## tetragonal MnRuO4 (manganese ruthenium oxide) (I4_1md, #109)
r2SCAN results
net spin moment: 0.00 μB/atom